Computed values

Calculations on hollandite TiO2 (I4/m) with the study of doping limits (r2SCAN, against HSE06's band edges) yield a lowest Fermi level attainable by p-type doping, referenced to the VBM of 1.82 eV and an n-type doping limit (E_CBM − E_F) of 0.52 eV.